Si (space group Fd-3m), Au interstitial at the perfect 60° dislocation, Burgers vector 1/2⟨110⟩, line along ⟨110⟩, glide plane (111), core structure: glide set, with a 5/7 ring and its core atoms paired along the line, one defect per 15.4 Å of line | r²SCAN | nearest-neighbour distance of Au in the bulk, charge state +1 2.45 Å | net charge on the gold atom from Löwdin population analysis, for the bulk defect with total charge +1 0.77 e
W (space group Im-3m), W-site Au impurity at the screw dislocation (b = 1/2⟨111⟩), dislocation with b = 1/2⟨111⟩ lying along ⟨111⟩, defect–image distance 8.2 Å along the line | PBEsol | nearest-neighbor distance of Au in the bulk 2.77 Å | Löwdin partial charge of Au in bulk material 0.66 e